Computed values

When substitutional mercury on the gallium site (site 4 of 5) in monoclinic InGa5As3Sb3 (space group Cm) (doped with 5% mercury) is calculated with r²SCAN+D3(BJ)-ATM+SOC, the calculated HOMO-LUMO gap is 0.000 eV.
We ran HISS+SOC on substitutional lead on the silicon site (site 1 of 3) in tetragonal Ba2MgZn3Si4 (space group P-4m2) (doped with 25% lead) and found that its N(E) within ~0.4 eV of E_F is 0.126 states/eV per atom.
When trigonal Ga2PSb (11-20) (space group P3m1) (slab thickness = 10.2 Å) is calculated with HSE06, the conduction band minimum below the vacuum level is 3.65 eV.
We ran HSE06 on cubic CaInF6 (001) (space group Fm-3m) (slab thickness = 12.9 Å) and found that its calculated energy gap is 0.00 eV.
We ran r²SCAN+rVV10 on monoclinic Cr2MnZnF8 (100) (space group C2/m) (slab thickness = 3.4 Å) (remark: not the ground state) and found that its largest single-site spin moment (m_max) is 4.316 μB.
When substitutional lanthanum on the calcium site in hexagonal CaAu2Al (space group P63/mmc) (1/8 substitution) is calculated with mBEEF, the N(E) within ~0.4 eV of E_F is 0.404 states/eV per atom.
We ran r²SCAN+rVV10 on a neutral cobalt-site vacancy in tetragonal Co2AgCu (space group I4/mmm) (relative to the pure elements, supercell of 36 atoms) and found that its formation enthalpy is 1.22 eV.
When a neutral copper-site vacancy in hexagonal Sr2NiCuAs2 (space group P-6m2) (24-atom simulation cell) is calculated with HSE06 (remark: doubtful), the N(E) within ~0.4 eV of E_F is 0.380 states/eV per atom.
When substitutional nitrogen on the carbon site (next to 6 Nb) in trigonal TiNbCAs (space group P-3m1) (1/8 substitution) is calculated with r2SCAN, the substitutional energy is -0.54 eV.
When hexagonal HfCo2Ga (space group P63/mmc) is calculated with HSE06, the N(E) within ~0.4 eV of E_F is 0.568 states/eV per atom, the VRH shear modulus G is 66.19 GPa, the Hill-averaged Young's modulus is 176.9 GPa, the elastic constant C11 is 259.7 GPa, the elastic constant C12 is 150.6 GPa and the elastic constant C13 is 130.5 GPa.
We ran HSE06 on Zr6N6Te2S (space group P-31m) and found that its formation energy from the elements is -1.63 eV/atom.
When monoclinic Ta2ZnCl6 (space group C2/m) is calculated with vdW-DF2, the calculated energy gap is 0.00 eV.